formula	space group	system	method	remark	result
clean monoclinic ZrO2(-111) surface	-	surface Zr atom (bonded to 6 O and H; 0.8 Å below the adsorbate-free surface's top heavy atom; one of 2 alike) beside reacted trisilylamine (split into SiH3 (on O) and H6NSi2 (on Zr)), adsorbate coverage of 0.75 per nm²	r2SCAN+rVV10	other products may be lower	distance from Zr to its nearest bonded O neighbour 1.97 Å; d_max(Zr–O) 2.33 Å; Zr–H bond length 2.27 Å
reaction Ru(Me-amd)2* → Ru(Me-amd)* + Me-amd* on Ru(10-15)	-	Me-amd: N,N'-dimethylacetamidinate	RPBE//rev-vdW-DF2	this method puts whole depositions too far uphill	reaction energy with each species adsorbed separately -0.79 eV
4H-CSi	P6_3mc	Au_{C}, 4H, C(h) site, q = +3	DFT-PBEsol	from a small supercell, whose images affect the defect strongly	Au–Si distance to the 3 nearest Si neighbors 2.29 Å; Au–Si bond-stretching stiffness for each of the 3 Si atoms closest to Au 11.7 eV/Å²; Au–Si distance (4th nearest Si atom) 2.31 Å; Au–Si stretching force constant for the 4th nearest Si atom 10.8 eV/Å²
SiO2(101) (α-cristobalite, 4.9 Si–CH3 nm⁻²)	-	N atom (in C4H12N2Sn, which has no bond to the surface; bonded to 2 C and Sn; one of 2 alike) of reacted Sn(NMe2)4 (split into C7H21N3Sn (with CH3 from the slab, with no bond to the surface) and C2H6N (on Si)), adsorbate coverage of 0.61 per nm²	PBEsol ΔSCF on r2SCAN+rVV10 geometries	its lab check passed, but had no case like this; other products may be lower	binding energy Eb of the nitrogen 1s level with respect to the vacuum level of the surface without adsorbates (calibrated to one measured line) 402.17 eV
monoclinic HfO2	-	Br_{O}, energetically preferred configuration in each charge state	DD-r2SCAN	the supercell may bias an open shell's anisotropy; not checked against measurements	formation energy sensitivity to equibiaxial tensile strain in the (001) plane for the defect with charge 0, ∂E_form/∂ε -309 meV/%; dE_f/dε (uniaxial stress ∥ [100], tensile ε > 0, q = 0) -51 meV/%
non-crystalline InGaZnO4 formed by cooling at 270 kelvin per picosecond	-	O atom (neighbours Ga at 1.80 Å (which has 4 O), Zn at 1.94 Å (4 O), In at 2.12 Å (5 O)), quenched structure 2, no defects, broadening of 1 eV, energy axis shifted so the ZnO peak matches experiment	r2SCAN with a full core hole	such values missed their lab check; a learned potential made the glass	O K-edge absorption threshold (taken at a cross-section of 0.25 Mb) 531.87 eV; E_centroid (O K-edge XAS, 528–548 eV) 538.68 eV; O K-edge NEXAFS peak position (1st of 4) 534.2 eV; O K-edge photoabsorption peak location (no. 2 of 4) 537.6 eV; photon energy at the 3rd of 4 O K-edge absorption maxima 541.0 eV; O K-edge XANES peak energy (peak 4 of 4) 544.0 eV
TiN(111) with 1 ML NH on the next N sites and adsorbed AsH3	-	molecular adsorption, coverage 1.08 nm⁻²	rev-vdW-DF2	not checked against measurements; an idealized termination	Ead (negative values indicate attraction to the surface) -0.20 eV
Si0.5Ge0.5(100)-(2×1), with one Cl on each dimer atom	-	reaction GeH4 → GeH3* + H*, 1.22 nm² cell	r2SCAN+rVV10	one random arrangement of the alloy	Ge–Si separation at the saddle point for the bond that forms 2.78 Å; H–Ge separation at the saddle point for the bond that forms 2.04 Å; dTS(Ge–H) of the bond cleaved in the reaction 1.95 Å; lower limit on the imaginary-mode wavenumber at the TS 871 cm^-1
polar orthorhombic (Pca21) Hf0.5Zr0.5O2	-	(101) film at +2% biaxial strain, one quasi-random Hf16Zr16O64 cell, single domain, axis 1 the long one and 3 along the polarization as counted from fluorite	DFT-PBEsol	not checked against measurements	effective thin-film piezoelectric coefficient d33,f (substrate-clamped, along the surface normal) -2.57 pm/V
the gas-phase dissociation GaCl(NMe3) → Ga(NMe3) + Cl	-	-	B2GP-PLYP-D3(BJ)//ωB97X-D3(BJ)	not checked against measurements	BDE at 0 K 4.81 eV
product complex of the gas-phase ligand exchange Al(CH3CH(CH3)O)(CH3)2 + SiH2Cl2 → Al(CH3)2Cl + SiH2ClOCH(CH3)2	-	spin singlet	PW6B95-D3(BJ)//ωB97X-D3(BJ)	not checked against measurements	enthalpy relative to the separated reactants at 298 K -125.2 kJ/mol
the gas-phase reaction Al(CH3CH(CH2)CH3)2(Me-amd) → Al(CH3CH(CH2)CH3)(Me-amd)(CH3) + CH3CHCH2	-	Me-amd: N,N'-dimethylacetamidinate	PBE0-D3(BJ)	the same calculation in ωB97M-V missed its lab check	ΔHr(T = 298 K) 89.4 kJ/mol; reaction entropy at 298 K and 1 bar 196 J/(mol K)
S + W system (two neutral atoms in free space)	-	collision treated classically, repulsive wall only, lowest state found, as a function of relative translational energy	scalar-relativistic Hartree-Fock	not checked against measurements	diffusion cross-section Q⁽¹⁾ at E = 100 eV 4.16 Å²; diffusion cross-section Q⁽¹⁾ at E = 300 eV 2.55 Å²; diffusion cross-section Q⁽¹⁾ at E = 1000 eV 1.33 Å²; diffusion cross-section Q⁽¹⁾ at E = 3000 eV 0.684 Å²
Ge–Ge bond cleavage in Ge(GeH3)(OH)2-GeH3 (Ge cluster model) by H2O, assisted by HF, in aqueous solution	-	3 extra explicit H2O, [etchant] = 1 M, direct route, no adduct	ωB97M-V/SMD//B3LYP-D4	this method missed its lab check; ωB97M-V's barriers for Ge and SiGe are far above those from measured etch rates	gas-phase electronic energy term in the Gibbs free energy barrier ΔG‡ at 25 °C 113.9 kJ/mol; implicit-solvent correction to the activation free energy at 25 °C -25.9 kJ/mol; ΔZPE‡ at 25 °C -1.4 kJ/mol; thermal enthalpy contribution to the Gibbs free energy of activation at 25 °C -6.1 kJ/mol; entropic component of the activation free energy (−TΔS, 25 °C) 67.1 kJ/mol
alpha-BeO	-	In_{Be}, defect charge +1, conc. 1E20 cm-3, w/o free-carrier scattering, directional avg.	r2SCAN + T-matrix and Boltzmann transport	this method missed its lab check on dopants that give free carriers; the defect's scattering is probably a little low	lattice thermal conductivity κL at 200 K 168 W m-1 K-1; lattice thermal conductivity κL at 400 K 123 W m-1 K-1; lattice thermal conductivity κL at 600 K 89.0 W m-1 K-1
TaCl5* + SiH3* → TaCl4* + SiH3Cl* on TaSi2(10-12) (Si termination)	-	-	optB88-vdW//rev-vdW-DF2	this method puts whole depositions too far uphill	reaction energy with each species adsorbed separately 0.23 eV
O-covered Ir(111) (0.25 ML, fcc sites, 2×2)	-	surface O atom (bonded to Ir, and to C of the adsorbate; 0.8 Å above the adsorbate-free surface's top heavy atom) beside reacted EtCOOH (split into C3H5O (on Ir and O) and OH (on Ir)), adsorbate coverage of 0.98 per nm²	r2SCAN+rVV10	other products may be lower	O–Ir bond length 2.07 Å; interatomic distance of the O-C bond (substrate to adsorbate) 1.27 Å
substitutional Cl at the Al site 2.1 Å below the Al/Co-terminated CoAl(110) surface	-	-	BEEF-vdW on rescaled rev-vdW-DF2 geometries	the same calculation in rev-vdW-DF2 missed its lab check on pure metals	E_f(Cl_Al) vs. HCl(g) − 0.5 H2(g) and solid Al 4.93 eV; solute segregation energy (zero at the corresponding site 4.1 Å deep, negative where this site is more stable) -0.80 eV
gas-phase reaction Zr(NEt2)4 + NH3 → Zr(NH2)(NEt2)3 + HNEt2	-	-	ωB97M-V//PBE0-D3(BJ)	not checked against measurements	298 K reaction enthalpy -2.3 kJ/mol; ΔG_rxn at 298 K and 1 bar -16 kJ/mol; ΔG_rxn at 500 K and 1 bar -27 kJ/mol; ΔG_rxn at 700 K and 1 bar -39 kJ/mol
gaseous CrO2(OiPr)	-	name: isopropoxodioxochromium	ωB97M-V//ωB97X-D3(BJ)	not checked against measurements	ionization energy (adiabatic, cation rearranged) 8.22 eV
hexagonal Si3Ti5	P6_3/mcm	Li_{Si}, rich conditions defined by equilibrium with the elemental solids or by vacancy formation energies falling to zero, other intermetallic or compound phases disregarded	optB86b-vdW on r2SCAN geometries	not checked against measurements	Li impurity formation energy in the Ti-rich limit, referenced to bulk Li 1.43 eV; Li impurity formation energy in the Si-rich limit, referenced to bulk Li 3.50 eV
S on Ga's site in free-standing monolayer GaS	-	-	r2SCAN+rVV10	such values missed their lab check	charge-state transition level (0/+1) referenced to the VBM 0.27 eV; charge-state transition level (0/+1) under the CBM 2.53 eV; (+1/0) charge transition level relative to the vacuum level -6.22 eV; charge-state transition level (-1/0) referenced to the VBM 0.96 eV; charge-state transition level (-1/0) under the CBM 1.85 eV; (0/-1) charge transition level relative to the vacuum level -5.54 eV
adsorbed Al(CH3)3 on NiAl(110) (mixed Al/Ni termination, CH2CHCH2 precoverage 3.2 nm⁻²)	-	supercell area of 0.94 nm²	r2SCAN+rVV10//rev-vdW-DF2	the same calculation in rev-vdW-DF2 missed its lab check on clean surfaces	adsorption energy, with more negative values meaning stronger binding -0.83 eV
Si–O bond cleavage in SiH(OH)2–OSiH3 (hydrogen silsesquioxane cluster model) by HF with H3O⁺ in aqueous solution	-	3 additional explicit water molecules, 1 M preassociated etchant, associative pathway	LC-ωPBE-D3(BJ)/SMD//B3LYP-D4	this method missed its lab check; in ωB97M-V/SMD it lies below a neighboring minimum, so is no barrier from that side	G_rel of the 3rd TS (Si-O bond-breaking step, T = 25 °C, zero at isolated reactants) 39.8 kJ/mol
NHNH_ads on tungsten (110)	-	-	rev-vdW-DF2	this method missed its lab check	adsorption energy, with more negative values meaning stronger binding -3.88 eV; reaction energy of formation from gaseous NH3 and gaseous H2 -0.63 eV
freestanding Hf0.5Zr0.5O2 membrane with (-111) faces and 6 cation layers, derived from the monoclinic P21/c polymorph	-	Hf and Zr in alternate planes, bare, doped with 2 Gd for Hf and 1 O vacancy per 44 Å² cell, dopants in the outermost cation layer	LDA on r2SCAN+rVV10 geometries	the same calculation in r2SCAN+rVV10 missed its lab check	segregation energy (mid-film reference, negative values favorable) -1.110 eV per Gd
AlN(0001) with 75% of the surface Al atoms bearing NH2 and 25% bearing NH3	-	bis(2,4-dimethylpentadienyl)ruthenium adsorbed, surface cell area 1.00 nm²	optB88-vdW//r2SCAN+rVV10	not checked against measurements; the polar slab has an unscreened field	adsorption energy for molecular (undissociated) adsorption, negative if favorable -0.87 eV
the aqueous cleavage of the Zr-N bond of Zr(OH)3-NHZr(OH)3 (a cluster model of the oxidised surface of a nitride of Zr) by HF with H3O⁺	-	3 further explicit waters, etchant at 1 mol/L, its parts already together, a path on which the metal first binds the new group	PBE0-D3(BJ)/SMD//B3LYP-D4	this method missed its lab check; the change with temperature is unreliable; rough, as its top isn't a saddle; the metal has fewer neighbors than in many solids, so may react far more easily than its film; the metal may hold too few waters; ωB97M-V's barriers on metals are below measured ones; forms with a further bridge, which can be much lower, were left out	log10(k_Eyring/s⁻¹) per bond at 80 °C with 1 mol/L pre-associated etchant 5.2
S substituting for Ru at the coincidence interface of RuAl(110) with Si-terminated 3C-SiC(111)	-	one solute atom per 1.64 nm², matched at 13:20 surface cells, rotated by 16.1°, SiC strained by 0.8% and -1.3%	DFT-r2SCAN	not checked against measurements; an idealized interface, with no sites tried inside the SiC; the host has moments that may be an artifact; includes a transfer of charge that parted faces wouldn't have	E_seg^surf for solute left on SiC after separation (reference: substitutional site in bulk RuAl, negative if bound) -3.74 eV
Σ5 (430)/(100)[001] asymmetric tilt grain boundary in fluorite NiSi2	-	-	r2SCAN + Landauer transport	this method missed its lab check on pure metals' clean boundaries; may not be converged	area-normalized resistance 3.27 fΩ m²; ⟨R⟩ for electrons impinging from the (430) grain 64.1 %; ⟨R⟩ for electrons impinging from the (100) grain 62.1 %; area-normalized Landauer conductance 0.1931 ×10¹⁵ S/m²
non-crystalline In–Ga–Zn oxide with [In]:[Ga]:[Zn] = 10:1:1	-	In atom (with a share of the trapped electrons; neighbours O at 2.15, 2.23 and 2.29 Å; nearest metal Zn at 2.72 Å; 3.75 Å from the defect) at interstitial H (charge -1; as a hydroxyl; nearest metals Zn at 2.5 Å, In at 2.6 Å, In at 2.7 Å, In at 3.4 Å and In at 3.6 Å)	HSE06 ΔSCF on r2SCAN geometries	not checked against measurements; a learned potential made the glass; it may ionize in a larger cell; metals trap two of the electrons, and in HSE06 such forms are almost never as stable as charge +1; includes a lasting rearrangement of the glass; without the cell's charged background, about 0.2 eV higher per unit of positive charge	ΔBE(In 3d) relative to the In mean in the defect-free film -0.58 eV
C	Fd-3m	interstitial Pt, with the pure elements as reservoirs	DFT-HSE06	a lower state may be missing; not converged with the cell's size; a hybrid suits this metal reservoir poorly; not checked against measurements	formation energy with the Fermi level at midgap 22.85 eV; ground-state defect charge for EF − EV = Eg/2 0.00 e; formation energy E_f of the defect with charge +1 for a Fermi level at the top of the valence band 20.97 eV; formation energy E_f of the defect with charge 0 for a Fermi level at the top of the valence band 22.85 eV; formation energy E_f of the defect with charge -1 for a Fermi level at the top of the valence band 25.78 eV; formation energy E_f of the defect with charge -2 for a Fermi level at the top of the valence band 30.80 eV